At the rVV10 level, trigonal NaLiV2S4 (sodium lithium vanadium sulfide) (space group P-3m1, #164) shows a stiffness matrix element C13 of 33.40 GPa, a stiffness matrix element C33 of 143.1 GPa, a stiffness matrix element C44 of 44.76 GPa, a polycrystalline Poisson's ratio ν (Hill average) of 0.221, an aggregate compressional wave velocity V_P of 6.584 km/s and an isotropic aggregate V_S of 3.938 km/s.
According to DFT-r2SCAN, tetragonal Co-Cu-Al compound Co5CuAl4 (space group P4/mmm, #123) has a stiffness matrix element C13 of 127.2 GPa, a stiffness matrix element C33 of 264.9 GPa, a stiffness matrix element C44 of 155.0 GPa, a largest single-site spin moment (m_max) of 1.113 μB and a polycrystalline Poisson's ratio ν (Hill average) of 0.303.
According to DFT (LDA), tetragonal Mn-Fe-Ga compound MnFe3Ga4 (space group P4/mmm, #123) has a stiffness matrix element C13 of 172.4 GPa, a stiffness matrix element C33 of 271.1 GPa, a stiffness matrix element C44 of 138.0 GPa, a largest single-site spin moment (m_max) of 2.015 μB, an E_MAE (easy axis > 0) of 0.040 meV atom⁻¹ and a uniaxial magnetocrystalline anisotropy constant K_u (positive for easy axis) of 0.563 MJ/m³.
According to DFT-PBEsol, hexagonal Rb2AgCuTe2 (rubidium silver copper telluride) (space group P-6m2, #187) (lattice fixed to that of K2AgCuTe2) has a stiffness matrix element C13 of 20.71 GPa, a stiffness matrix element C33 of 38.72 GPa, a stiffness matrix element C44 of 19.07 GPa, a polycrystalline Poisson's ratio ν (Hill average) of 0.268, an aggregate compressional wave velocity V_P of 3.445 km/s and an isotropic aggregate V_S of 1.940 km/s.
At the DFT-r2SCAN level, RaSnCl6 (space group R-3) shows a stiffness matrix element C13 of 17.22 GPa, a stiffness matrix element C33 of 67.48 GPa, a stiffness matrix element C44 of 14.29 GPa, a polycrystalline Poisson's ratio ν (Hill average) of 0.281, an aggregate compressional wave velocity V_P of 3.065 km/s and an isotropic aggregate V_S of 1.691 km/s.
According to HSE12, MnHfSb2 (space group P-3m1) has a stiffness matrix element C13 of 45.99 GPa, a stiffness matrix element C33 of 105.4 GPa, a stiffness matrix element C44 of 57.80 GPa, a largest single-site spin moment (m_max) of 4.568 μB, a polycrystalline Poisson's ratio ν (Hill average) of 0.254 and an aggregate compressional wave velocity V_P of 3.788 km/s.
At the DFT-r2SCAN level, rhombohedral Al2Ga2P3Sb (space group R3m, #160) shows a stiffness matrix element C13 of 36.73 GPa, a stiffness matrix element C33 of 161.9 GPa, a stiffness matrix element C44 of 40.47 GPa, a polycrystalline Poisson's ratio ν (Hill average) of 0.245, an empirical-model Hv of 7.052 GPa and an aggregate compressional wave velocity V_P of 6.054 km/s.
At the DFT-HSE06 level, hexagonal BaAl2Ga2O7 (barium aluminum gallium oxide) (space group P6_3/m, #176) (at 4.5 gigapascals) shows a stiffness matrix element C13 of 100.4 GPa, a stiffness matrix element C33 of 343.0 GPa, a stiffness matrix element C44 of 79.62 GPa, a polycrystalline Poisson's ratio ν (Hill average) of 0.298, an aggregate compressional wave velocity V_P of 7.483 km/s and an isotropic aggregate V_S of 4.011 km/s.
According to DFT-r2SCAN, ZrGa3 (space group I4/mmm) has a stiffness matrix element C13 of 49.95 GPa, a stiffness matrix element C33 of 202.6 GPa, a stiffness matrix element C44 of 83.33 GPa, a polycrystalline Poisson's ratio ν (Hill average) of 0.200, an aggregate compressional wave velocity V_P of 5.500 km/s and an isotropic aggregate V_S of 3.369 km/s.
At the r²SCAN+D3(BJ) level, La2CCl2 (space group P-3m1) shows a stiffness matrix element C13 of 15.47 GPa, a stiffness matrix element C33 of 33.89 GPa, a stiffness matrix element C44 of 10.35 GPa and a polycrystalline Poisson's ratio ν (Hill average) of 0.281.
According to DFT-r2SCAN, tetragonal CdZrN2 (cadmium zirconium nitride) (space group I4_1/amd, #141) has a stiffness matrix element C13 of 133.4 GPa, a stiffness matrix element C33 of 193.1 GPa, a stiffness matrix element C44 of 104.3 GPa, a polycrystalline Poisson's ratio ν (Hill average) of 0.290, an aggregate compressional wave velocity V_P of 6.384 km/s and an isotropic aggregate V_S of 3.474 km/s.
At the DFT-r2SCAN level, rhombohedral C3Fe6N2 (space group R-3m, #166) (lattice fixed to that of Al6C3N2) shows a stiffness matrix element C13 of 68.99 GPa, a stiffness matrix element C33 of 162.6 GPa, a stiffness matrix element C44 of 47.53 GPa, a largest single-site spin moment (m_max) of 3.412 μB, a polycrystalline Poisson's ratio ν (Hill average) of 0.306 and an aggregate compressional wave velocity V_P of 5.550 km/s.
At the DFT-PBEsol level, hexagonal HfPo (space group P6_3/mmc, #194) shows a stiffness matrix element C13 of 62.03 GPa, a stiffness matrix element C33 of 175.4 GPa, a stiffness matrix element C44 of 69.84 GPa, a polycrystalline Poisson's ratio ν (Hill average) of 0.233, an aggregate compressional wave velocity V_P of 3.586 km/s and an isotropic aggregate V_S of 2.115 km/s.
At the DFT-r2SCAN level, CsRbBr2I4 (space group R-3m) shows a stiffness matrix element C13 of 0.49 GPa, a stiffness matrix element C33 of 33.92 GPa, a stiffness matrix element C44 of 2.30 GPa, a polycrystalline Poisson's ratio ν (Hill average) of 0.326, an aggregate compressional wave velocity V_P of 1.827 km/s and an isotropic aggregate V_S of 0.928 km/s.
At the DFT-r2SCAN level, tetragonal AgK5O2Te (space group P4/mmm, #123) shows a stiffness matrix element C13 of 15.42 GPa, a stiffness matrix element C33 of 53.18 GPa, a stiffness matrix element C44 of 7.59 GPa, a polycrystalline Poisson's ratio ν (Hill average) of 0.300, an aggregate compressional wave velocity V_P of 3.715 km/s and an isotropic aggregate V_S of 1.986 km/s.
According to DFT-PBEsol, Sr2CdZnO2Te2 (space group P3m1) has a stiffness matrix element C13 of 29.64 GPa, a stiffness matrix element C33 of 68.15 GPa, a stiffness matrix element C44 of 22.15 GPa, a polycrystalline Poisson's ratio ν (Hill average) of 0.296, an aggregate compressional wave velocity V_P of 3.814 km/s and an isotropic aggregate V_S of 2.053 km/s.
According to DFT-HSE06, rhombohedral BaTaP2 (barium tantalum phosphide) (space group R-3m, #166) has a stiffness matrix element C13 of 65.50 GPa, a stiffness matrix element C33 of 183.1 GPa, a stiffness matrix element C44 of 82.05 GPa, a polycrystalline Poisson's ratio ν (Hill average) of 0.252, an aggregate compressional wave velocity V_P of 4.814 km/s and an isotropic aggregate V_S of 2.771 km/s.
According to r²SCAN+rVV10, trigonal Co2Ga2Se5 (cobalt gallium selenide) (space group P-3m1, #164) has a stiffness matrix element C13 of 18.29 GPa, a stiffness matrix element C33 of 59.56 GPa, a stiffness matrix element C44 of 13.89 GPa, a largest single-site spin moment (m_max) of 1.183 μB, an orbital moment m_orb of the most strongly magnetic element of 0.040 μB and a polycrystalline Poisson's ratio ν (Hill average) of 0.269.
According to DFT-PBEsol, tetragonal MgO7Pb2Si2 (space group P-42_1m, #113) has a stiffness matrix element C13 of 50.54 GPa, a stiffness matrix element C33 of 124.9 GPa, a stiffness matrix element C44 of 33.82 GPa, a polycrystalline Poisson's ratio ν (Hill average) of 0.305, an aggregate compressional wave velocity V_P of 4.602 km/s and an isotropic aggregate V_S of 2.437 km/s.
According to N12, rhombohedral Be3CdS3Te (space group R3m, #160) has a stiffness matrix element C13 of 35.40 GPa, a stiffness matrix element C33 of 119.6 GPa, a stiffness matrix element C44 of 35.17 GPa, a polycrystalline Poisson's ratio ν (Hill average) of 0.267, an aggregate compressional wave velocity V_P of 5.514 km/s and an isotropic aggregate V_S of 3.110 km/s.
At the DFT-r2SCAN level, rhombohedral CsIn4I5 (cesium indium iodide) (space group R-3m, #166) shows a stiffness matrix element C13 of 12.87 GPa, a stiffness matrix element C33 of 17.39 GPa, a stiffness matrix element C44 of 11.08 GPa, a polycrystalline Poisson's ratio ν (Hill average) of 0.331, an aggregate compressional wave velocity V_P of 2.192 km/s and an isotropic aggregate V_S of 1.101 km/s.
At the DFT-r2SCAN level, LiNaAl2Se4 (space group I-42m) (on the lattice of LiAgAl2Se4) shows a stiffness matrix element C13 of 38.59 GPa, a stiffness matrix element C33 of 65.08 GPa, a stiffness matrix element C44 of 5.54 GPa, a polycrystalline Poisson's ratio ν (Hill average) of 0.397, an aggregate compressional wave velocity V_P of 4.312 km/s and an isotropic aggregate V_S of 1.781 km/s.
At the DFT-PBEsol level, tetragonal Y-Mn-Zn-Ga compound Y2MnZn4Ga3 (space group P-4m2, #115) shows a stiffness matrix element C13 of 69.82 GPa, a stiffness matrix element C33 of 137.2 GPa, a stiffness matrix element C44 of 55.55 GPa, a largest single-site spin moment (m_max) of 3.445 μB, a polycrystalline Poisson's ratio ν (Hill average) of 0.284 and an aggregate compressional wave velocity V_P of 4.670 km/s.
At the DFT-PBEsol level, tetragonal Co-Cu compound Co4Cu3 (space group I4/mmm, #139) (lattice fixed to that of Co4Pt3) shows a stiffness matrix element C13 of 68.55 GPa, a stiffness matrix element C33 of 111.3 GPa, a stiffness matrix element C44 of 69.52 GPa, a largest single-site spin moment (m_max) of 1.716 μB, a polycrystalline Poisson's ratio ν (Hill average) of 0.252 and an aggregate compressional wave velocity V_P of 4.282 km/s.